{"formula": "Sr3SbBr3", "sg": "Pm-3m", "xc": "HSE06", "conduction-band effective mass [m0]": 0.40}
{"formula": "cubic ordered LiTa0.75Nb0.25O3", "sg": "Im-3m, cubic", "xc": "HSE06", "calculated direct gap Eg,dir [eV]": 3.573}
{"formula": "ScTi2Ga4", "sg": "I4/mmm", "xc": "LDA (VWN)", "calculated E_gap [eV]": 0.00}
{"formula": "tetragonal Al1 Mg2 Ti1", "sg": "P4/mmm, tetragonal", "case": "lattice fixed to that of Mg2TiSn", "xc": "AM05", "electronic density of states near the Fermi level (within about 0.2 eV) [states/eV per atom]": 0.631, "⟨vF⟩ [10⁵ m/s]": 3.527}
{"formula": "CaZrO3", "sg": "R-3", "xc": "LDA", "calculated direct gap Eg,dir [eV]": 4.832}
{"formula": "LaTi2In3", "sg": "P4/mmm", "xc": "PET-OMat-S (machine-learned potential)", "remark": "without LO-TO splitting", "highest optical phonon frequency at Γ [cm-1]": 203}
{"formula": "tetragonal ordered Cd0.5Hg0.25Zn0.25Te", "sg": "P-4m2, tetragonal", "xc": "r2SCAN", "min. optical phonon freq. at Γ (imag. as negative) [cm-1]": 20.50, "lattice thermal conductivity κ⊥ (normal to c) at 300 K [W/mK]": 1.742}
{"formula": "monoclinic Au6 Co1 Fe2 Zr3", "sg": "C2/m, monoclinic", "xc": "PBEsol", "density [g cm⁻³]": 14.08, "mean distance to the closest neighbouring atom [Å]": 2.704, "lattice parameter a [Å]": 9.962, "b-axis lattice constant [Å]": 5.646, "cell parameter along the c axis [Å]": 6.841, "lattice parameter β (conventional cell) [°]": 94.56}